DFT results

According to r2SCAN+rVV10, 67.5HfO₂-32.5Al₂O₃ glass (mol%) (remark: a learned potential made the glass) has a constant-volume specific heat (harmonic approximation, 100 K) of 0.132 J/g·K, a constant-volume specific heat (harmonic approximation, 150 K) of 0.209 J/g·K, a constant-volume specific heat (harmonic approximation, 200 K) of 0.275 J/g·K, a constant-volume specific heat (harmonic approximation, 250 K) of 0.327 J/g·K, a constant-volume specific heat (harmonic approximation, 300 K) of 0.367 J/g·K and a constant-volume specific heat (harmonic approximation, 400 K) of 0.419 J/g·K.
At the r2SCAN+rVV10 level, 46.2SrO-18.3Ta₂O₅-35.5ZrO₂ glass (mol%) (remark: a learned potential made the glass) shows a constant-volume specific heat (harmonic approximation, 100 K) of 0.170 J/g·K, a constant-volume specific heat (harmonic approximation, 150 K) of 0.243 J/g·K, a constant-volume specific heat (harmonic approximation, 200 K) of 0.298 J/g·K, a constant-volume specific heat (harmonic approximation, 250 K) of 0.338 J/g·K, a constant-volume specific heat (harmonic approximation, 300 K) of 0.368 J/g·K and a constant-volume specific heat (harmonic approximation, 400 K) of 0.405 J/g·K.
According to r2SCAN+rVV10, Si₂₄S₇₆ glass (remark: a learned potential made the glass) has a constant-volume specific heat (harmonic approximation, 500 K) of 0.744 J/g·K and a constant-volume specific heat (harmonic approximation, 600 K) of 0.760 J/g·K.
According to r2SCAN+rVV10, 95Al₂O₃-5La₂O₃ glass (mol%) (remark: a learned potential made the glass) has a constant-volume specific heat (harmonic approximation, 100 K) of 0.208 J/g·K, a constant-volume specific heat (harmonic approximation, 150 K) of 0.366 J/g·K, a constant-volume specific heat (harmonic approximation, 200 K) of 0.507 J/g·K, a constant-volume specific heat (harmonic approximation, 250 K) of 0.624 J/g·K, a constant-volume specific heat (harmonic approximation, 300 K) of 0.717 J/g·K and a constant-volume specific heat (harmonic approximation, 400 K) of 0.844 J/g·K.
At the r2SCAN+rVV10 level, 47.1Ta₂O₅-29.4ZrO₂-23.5TiO₂ glass (mol%) (remark: a learned potential made the glass) shows a constant-volume specific heat (harmonic approximation, 500 K) of 0.407 J/g·K and a constant-volume specific heat (harmonic approximation, 600 K) of 0.422 J/g·K.
At the r2SCAN+rVV10 level, amorphous Al90Si10 oxide (remark: a learned potential made the glass) shows a constant-volume specific heat (harmonic approximation, 100 K) of 0.218 J/g·K, a constant-volume specific heat (harmonic approximation, 150 K) of 0.391 J/g·K, a constant-volume specific heat (harmonic approximation, 200 K) of 0.546 J/g·K, a constant-volume specific heat (harmonic approximation, 250 K) of 0.675 J/g·K, a constant-volume specific heat (harmonic approximation, 300 K) of 0.778 J/g·K and a constant-volume specific heat (harmonic approximation, 400 K) of 0.922 J/g·K.
At the r2SCAN+rVV10 level, Ge₃₂As₂₉Se₃₉ glass (remark: a learned potential made the glass) shows a constant-volume specific heat (harmonic approximation, 500 K) of 0.322 J/g·K and a constant-volume specific heat (harmonic approximation, 600 K) of 0.324 J/g·K.
According to r2SCAN+rVV10, Al₀.₈₃Hf₀.₁₇O₁.₀₀₁N₀.₃₈₉ glass (remark: a learned potential made the glass) has a constant-volume specific heat (harmonic approximation, 500 K) of 0.675 J/g·K and a constant-volume specific heat (harmonic approximation, 600 K) of 0.709 J/g·K.